First-principles data

intermetallic Nb2Cr3Mn (R-3m) | DFT (r2SCAN) | average Bader charge of Nb 0.73 e | average Bader charge of Cr -0.31 e | average Bader charge of Mn -0.53 e
potassium manganese bromide (K2Mn3Br8) (C2/m) | r²SCAN+U+rVV10 | average Bader charge of K 0.85 e | average Bader charge of Mn 1.36 e | average Bader charge of Br -0.72 e
cesium rubidium yttrium iodide (CsRb2YI6) (R3) | r²SCAN+rVV10 | average Bader charge of Cs 0.82 e | average Bader charge of Rb 0.84 e | average Bader charge of Y 2.00 e | average Bader charge of I -0.75 e
intermetallic TiPd5Au2 (I4/mmm) | DFT (r2SCAN) | average Bader charge of Ti 1.61 e | average Bader charge of Pd -0.27 e | average Bader charge of Au -0.13 e